{"formula": "Hg1 Se1 Te1 Zn1", "sg": "R3m, no. 160", "xc": "Stillinger-Weber (force field)", "average volume per atom [Å3/atom]": 27.7}
{"formula": "zinc blende AlP", "xc": "LDA", "average volume per atom [Å3/atom]": 20.0}